DD-PBE0 on HSE06 geometries run on MgO, defect pair of a F-for-O substitution and a B-for-Mg substitution (FO–BMg), charge +1, spin 1/2, about Cs symmetry, nucleus: Mg with 6 O at 2.04 to 2.11 Å and 1 B at 2.54 Å, 2.54 Å from the atom with the most spin, mean of 2 alike (remark: the isotropic part lacks core polarization) finished: isotropic HFCC of magnesium-25 = -3.32 MHz, b(²⁵Mg) = (A∥ − a)/2 = -0.16 MHz